[LAK on r²SCAN geometries] amorphous InGaZnO₄, Zn atom (bonded to 5 O; 2.56 Å from the defect) at interstitial H (charge +1; as a hydroxyl; nearest metals Zn at 2.3 Å, In at 2.5 Å, Zn at 2.6 Å, Ga at 2.6 Å and Zn at 2.8 Å) (remark: such values missed their lab check; a learned potential made the glass): ⁶⁷Zn NQCC (C_Q) = -13.1 MHz